Calculations on LiCaAs in No. 62 with optB86b-vdW yield a net magnetic moment μ of 0.00 μB per atom. Calculations on EuCo6Ni6B6 in No. 166 with DFT-r2SCAN (remark: the magnetic order is undecided) yield a net magnetic moment μ of 0.16 μB per atom. Calculations on NaOCN in R3m with DFT-HSE06 yield a net magnetic moment μ of 0.00 μB per atom. Calculations on TlPd2S3 in R-3m with DFT-r2SCAN yield a net magnetic moment μ of 0.00 μB per atom. Calculations on RbCa2Ta3O10 in P4/mmm with DFT-r2SCAN yield a net magnetic moment μ of 0.00 μB per atom. With DFT-r2SCAN, we obtain for Nb5Te4 in No. 87 a net magnetic moment μ of 0.00 μB per atom. Calculations on LuSI in No. 59 with DFT-r2SCAN yield a net magnetic moment μ of 0.00 μB per atom. Calculations on YGa2Si2 in No. 164 with DFT-r2SCAN yield a net magnetic moment μ of 0.00 μB per atom. With DFT-r2SCAN, we obtain for Na2ZnPCl in No. 194 a net magnetic moment μ of 0.00 μB per atom. With r²SCAN+rVV10, we obtain for LaCoBe2 in No. 160 a net magnetic moment μ of 0.00 μB per atom. With r²SCAN+rVV10, we obtain for GeAs2Te4 in No. 166 a net magnetic moment μ of 0.00 μB per atom. Calculations on AcThBiTe in No. 123 with DFT-r2SCAN yield a net magnetic moment μ of 0.00 μB per atom. With DFT-r2SCAN, we obtain for LiSr3TaO6 in No. 167 a net magnetic moment μ of 0.00 μB per atom. With DFT-r2SCAN, we obtain for Hg2GeTe4 in No. 82 a net magnetic moment μ of 0.00 μB per atom. With DFT-PBEsol, we obtain for Zr4P3Te2 in No. 166 a net magnetic moment μ of 0.00 μB per atom. With DFT-PBE, we obtain for SrNiPbSn in No. 63 a net magnetic moment μ of 0.00 μB per atom. With DFT-r2SCAN, we obtain for PbMg(CO3)2 in R-3 a net magnetic moment μ of 0.00 μB per atom. With HSE06+D3, we obtain for NaCl-type SrS a net magnetic moment μ of 0.00 μB per atom. Calculations on Ba2Pt2S in No. 166 with DFT-HSE06 yield a net magnetic moment μ of 0.00 μB per atom. Calculations on HgSiO3 in R-3 with DFT-HSE06 yield a net magnetic moment μ of 0.00 μB per atom. Calculations on LiY2AgS4 in No. 12 with DFT-r2SCAN yield a net magnetic moment μ of 0.00 μB per atom. With DFT-PBEsol, we obtain for PdOsP2Se2 in P21 a net magnetic moment μ of 0.00 μB per atom. Calculations on Ra2NiCl6 in No. 225 with r²SCAN+rVV10 yield a net magnetic moment μ of 0.00 μB per atom. With r²SCAN+rVV10, we obtain for NaPaO3 in No. 161 a net magnetic moment μ of 0.00 μB per atom.